DFT results

r²SCAN predicts that Sc2RhGe2 (P4/mbm) has an unscreened plasma frequency of 3.22 eV, an rms band velocity at the Fermi level of 3.65 ×10⁵ m/s, an electrical resistivity times electron MFP of 17.8 ×10⁻¹⁶ Ω m², a minimum plasma frequency of 2.90 eV, a maximum plasma energy ħω_p of 3.78 eV and a figure of merit ρλ along the optimal transport axis of 12.7 ×10⁻¹⁶ Ω m².
r²SCAN gives La6Rh2Sn (C2/m) an unscreened plasma frequency of 2.83 eV, an rms band velocity at the Fermi level of 3.26 ×10⁵ m/s, an electrical resistivity times electron MFP of 21.4 ×10⁻¹⁶ Ω m², a minimum plasma frequency of 2.65 eV, a maximum plasma energy ħω_p of 3.08 eV and a figure of merit ρλ along the optimal transport axis of 18.4 ×10⁻¹⁶ Ω m².